Calculations on InAuPd2 [Fm-3m] with r²SCAN yield an unscreened free-carrier plasma energy ħω_p of 7.49 eV, a localised surface plasmon Q factor (−ε_1/ε_2) for 633 nm light of 0.66, a percentage of solar radiation absorbed by an opaque slab of 31 %, a visible light transmittance of a 10 nm film of 41 % and an average interband ε₂ between 800 and 2500 nm of 12.
With r²SCAN, we obtain for MnCuS2 [Pmma] an unscreened free-carrier plasma energy ħω_p of 2.47 eV, a lowest principal unscreened plasma frequency of 2.14 eV, a position of the lowest plasmon resonance of 19.60 eV, a percentage of solar radiation absorbed by an opaque slab of 64 %, a visible light transmittance of a 10 nm film of 56 % and a width of the photon-energy range with hyperbolic dispersion of 0.00 eV.